First-principles data

Within ωB97M-V/SMD//B3LYP-D4, the Ti-O bond scission of TiF<sub>3</sub>-OSi(OH)<sub>3</sub> by water in aqueous solution, as a cluster model of Ti silicate (3 extra explicit H2O, pure water, hydrolysis reaction) (remark: this method missed its lab check; no saddle was found, so a constrained structure stands in for it; includes the metal's uptake of water; the metal may hold too few waters; forms with a further bridge, which can be much lower, were left out) is found to have an electronic barrier to Ti–O bond scission measured from the separated reactants of -60.5 kJ mol⁻¹.